DFT results

According to rev-vdW-DF2//r2SCAN+rVV10, the reaction [C6H5O]* + MoCl5 → Cl* + [C6H5O]MoCl4 at a full inhibitor layer of phenol (bound by phenol → C6H5O* + ½ H2; 5.6 per nm²) on clean (100)-oriented TiN surface (slab cell with a surface area of 1.78 nm²) (remark: not checked against measurements; from a constrained structure, not a true saddle) has a transition-state energy (relative to the separated reactants) of 5.29 eV.
According to r2SCAN+rVV10, the reaction Al(iBu)3 → Al(iBu)2* + iBu* (Al(iBu)3 = triisobutylaluminium) at a full inhibitor layer of aniline (bound by aniline → C6H6N* + ½ H2; 1.9 per nm²) on pristine Ru(0001) (slab cell with a surface area of 1.57 nm²) (remark: not checked against measurements; an unconfirmed saddle) has a transition-state energy (relative to the separated reactants) of -0.60 eV and an activation barrier (from the adsorbed state) of 1.39 eV.
According to HSE06-D3(BJ)//r2SCAN+rVV10, the reaction O-[C3H9Si]* + ZrCl4 → O-ZrCl3* + [C3H9Si]Cl at a full inhibitor layer of (dimethylamino)trimethylsilane (bound by SiMe3(NMe2) + H* → SiC3H9* + C2H7N; 2.5 per nm²), less one molecule per cell, on amorphous HfO₂ surface bearing 6.7 OH groups per nm² (slab cell with a surface area of 1.19 nm²) (remark: not checked against measurements; one patch of a glass that a learned potential made) has a transition-state energy (relative to the separated reactants) of -0.15 eV, an activation barrier (from the adsorbed state) of 2.32 eV, a reaction energy (from the separated reactants to the adsorbed products) of -1.29 eV and a reaction energy (from the separated reactants to the separated products) of -0.66 eV.
According to optB88-vdW//r2SCAN+rVV10, the reaction Ru(EtCp)2 → Ru(EtCp)* + EtCp* (Ru(EtCp)2 = bis(ethylcyclopentadienyl)ruthenium) at a full inhibitor layer of 1,3-diisopropylimidazol-2-ylidene (bound by IiPr → IiPr*; 1.3 per nm²) on bare Cu(111) (1.48 nm² cell) (remark: not checked against measurements) has a transition-state energy (relative to the separated reactants) of 2.11 eV, an activation barrier (from the adsorbed state) of 3.09 eV and a reaction energy (from the separated reactants to the adsorbed products) of 1.69 eV.
At the HSE06-D3(BJ)//r2SCAN+rVV10 level, the reaction Ru(PhEt)(Et-chd) → C16H21Ru* + H* (by C-H scission, and then H2O leaves to the gas, taking the surface's OH with it; Ru(PhEt)(Et-chd) = (1-ethyl-1,4-cyclohexadiene)(ethylbenzene)ruthenium) on wurtzite CoO(0001) with 5.7 bridging OH per nm² (a model of native cobalt oxide) (slab cell with a surface area of 1.40 nm²) (remark: r2SCAN+rVV10 missed its lab check on barriers; a lower path may exist) shows a transition-state energy (relative to the separated reactants) of 0.31 eV.
According to rev-vdW-DF2//r2SCAN+rVV10, the reaction Ru(C6H6)(chd) → Ru(C6H6)* + chd* (Ru(C6H6)(chd) = (benzene)(1,3-cyclohexadiene)ruthenium) on bare TiSi₂(001) in the C54 phase (slab cell with a surface area of 1.57 nm²) (remark: r2SCAN+rVV10 missed its lab check on barriers; from a constrained structure, not a true saddle; the slab has a lower form) has a transition-state energy (relative to the separated reactants) of -2.08 eV.
At the r2SCAN+rVV10 level, the reaction Ru(tmm)(CO)3 → Ru(tmm)(CO)2* + CO (Ru(tmm)(CO)3 = tricarbonyl(trimethylenemethane)ruthenium) at a full inhibitor layer of pyridine (bound by pyridine → C5H4N* + H*; 2.0 per nm²), less one molecule per cell, on amorphous MoO₃ with 4.1 OH/nm² (model of the native oxide on Mo) (slab cell with a surface area of 1.46 nm²) (remark: not checked against measurements; from a constrained structure, not a true saddle; one patch of a glass that a learned potential made) shows a transition-state energy (relative to the separated reactants) of 1.05 eV, an activation barrier (from the adsorbed state) of 1.85 eV and a shift of the transition-state energy by the inhibitor (inhibited less uninhibited surface, each at its best site) of 0.26 eV.
According to r2SCAN+rVV10, the reaction O-H* + Y(MeCp)3 → O-Y(MeCp)2* + MeCpH (Y(MeCp)3 = tris(methylcyclopentadienyl)yttrium) at a full inhibitor layer of (dimethylamino)trimethylsilane (bound by SiMe3(NMe2) + H* → SiC3H9* + C2H7N; 2.8 per nm²), less one molecule per cell, on amorphous SiO2 with 4.1 OH per nm² (1.45 nm² cell) (remark: not checked against measurements; one patch of a glass that a learned potential made; the slab has a lower form) has a transition-state energy (relative to the separated reactants) of -0.06 eV, an activation barrier (from the adsorbed state) of 0.87 eV, a shift of the transition-state energy by the inhibitor (inhibited less uninhibited surface, each at its best site) of 0.81 eV, a reaction energy (from the separated reactants to the adsorbed products) of -0.73 eV and a reaction energy (from the separated reactants to the separated products) of -0.56 eV.